Task: estimate the HSE12s+SOC result for a (11-20) slab of hafnium tungsten nitride (HfWN) (P3m1) (7.8 Å thick).
Answer: WF 3.26 eV

Task: estimate the DFT-r2SCAN result for Ga substituting for Al in MnAlSi (P4/nmm) (1 in 8).
Answer: a 3.787 Å, lattice constant c 5.834 Å, mean dopant-site bond length (CN = 9) 2.643 Å and change in cell volume per atom 0.096 %

Q: What does MVS give for a (001) film of Pt5Ni4 (about 8 Å thick ({210} on the underlying cubic axes), with Ir for the outermost Ni) (remark: doubtful)?
A: The WF is 4.90 eV.

Task: estimate the HSE06+D3(BJ) result for Ta incorporated on the Zr sublattice (next to 4 S and 2 Se) in ZrSSe (Pm) (on 1 of 8 sublattice sites) (remark: doubtful).
Answer: net spin magnetic moment per cell 0.500 Bohr magnetons and highest spin magnetic moment among all atomic sites 0.192 Bohr magnetons

Task: estimate the TM result for a neutral Ge monovacancy in strontium platinum germanide (SrPt4Ge2) (P42/mnm) (cell size N_atoms = 28).
Answer: D(E) averaged from about 0.4 eV below to about 0.4 eV above EF 0.403 states/eV per atom

Q: What does DFT-PBEsol give for iron indium gallium selenide (Fe2InGa3Se8) (C2)?
A: The mean In–neighbor distance (4 nearest neighbors) is 2.595 Å and the mean Ga–neighbor distance (4 nearest neighbors) is 2.441 Å.

Task: estimate the PBEsol+DMFT result for WMo3Se4Te4 (Pmm2).
Answer: maximum long-time d-shell magnetic moment in the paramagnetic phase 0.024 Bohr magnetons and largest instantaneous d-shell magnetic moment 1.772 Bohr magnetons

Task: estimate the DFT-r2SCAN result for Bi incorporated on the Ge sublattice (next to 5 Ge, 2 Nb and 3 Ta) in tantalum niobium germanide (TaNb2Ge6) (C222) (x_Bi = 16.7%).
Answer: a 5.143 Å, lattice parameter b 8.881 Å, lattice constant c 6.894 Å, mean dopant-site bond length (CN = 10) 2.924 Å and change in cell volume per atom 8.553 %

Task: estimate the DFT-PBEsol result for Fe2Pt4Ni5 intermetallic (C2/m).
Answer: D(E) averaged from about 0.4 eV below to about 0.4 eV above EF 1.089 states/eV per atom, spin polarization near EF -37.75 % and highest spin magnetic moment among all atomic sites 2.932 Bohr magnetons

Task: estimate the DFT-PBEsol result for a (100) slab of MoAl intermetallic (P4/nmm) (8.0 Å thick).
Answer: WF 4.18 eV

Q: What does DFT (LDA) give for a neutral F monovacancy (site 3 of 3) in scandium indium chromium fluoride (ScInCrF6) (C2) (cell size N_atoms = 27)?
A: The net spin magnetic moment per cell is 13 Bohr magnetons and the highest spin magnetic moment among all atomic sites is 4.559 Bohr magnetons.

Task: estimate the r2SCAN-L result for Ga incorporated on the Fe sublattice in FeAl6 intermetallic (Cmcm) (on 1 of 4 sublattice sites).
Answer: D(E) averaged from about 0.4 eV below to about 0.4 eV above EF 0.430 states/eV per atom

Task: estimate the MS1 result for neutral Zn on the Y site in YNi2Zn3 intermetallic (P6/mmm) (36-atom simulation cell, with respect to the elemental phases) (remark: doubtful: it includes the strain energy of another functional's geometry).
Answer: energy of formation 2.74 eV

Task: estimate the DFT-HSE06 result for Ti incorporated on the Rh sublattice (12-fold site) in Rh2Al5 intermetallic (P63/mmc) (on 1 of 8 sublattice sites) (remark: doubtful: it includes the strain energy of another functional's geometry).
Answer: substitution energy 3.41 eV

Task: estimate the DFT (LDA) result for neutral Zr on the Rh site in Zr2MoRh intermetallic (Fm-3m) (32-atom simulation cell, with respect to the elemental phases) (remark: doubtful: it includes the strain energy of another functional's geometry).
Answer: energy of formation 1.37 eV

Q: What does DFT-r2SCAN give for a (001) slab of hafnium zirconium copper silicide (HfZrCuSi4) (thickness t ≈ 7 Å (ordered-cell indices), Zn substitution at the outermost Cu sites)?
A: The WF is 4.42 eV.